compound & symmetry & method & result \\
\hline
orthorhombic AlGaAg5 & Cmcm & r2SCAN & magnitude of C_Q(Al) 9.41 MHz; maximum aluminum nuclear quadrupole resonance (NQR) frequency 2.78 MHz \\
BaPdAgGe2 & I-4m2 & r2SCAN & magnitude of C_Q(Ge) 28.8 MHz; maximum germanium nuclear quadrupole resonance (NQR) frequency 4.77 MHz \\
orthorhombic Cu2CaP4 & Fddd & r2SCAN & magnitude of C_Q(Cu) 9.94 MHz; maximum copper nuclear quadrupole resonance (NQR) frequency 5.41 MHz; V_zz at the P nucleus -9.59 ×10²¹ V/m²; EFG asymmetry (P) 0.79 \\
CaLaAl3O7 & Cmm2 & r2SCAN & magnitude of C_Q(La) 93.7 MHz; maximum lanthanum nuclear quadrupole resonance (NQR) frequency 20.1 MHz \\